| Compound | Space group | Method | Remark | E_mix (ref. PdBiSe and PdBiTe, both P213) [meV atom⁻¹] |
|---|---|---|---|---|
| ordered PdBiTe0.25Se0.75 | R3 | SCAN | doubtful: it includes the strain energy of another functional's geometry | 7.361 |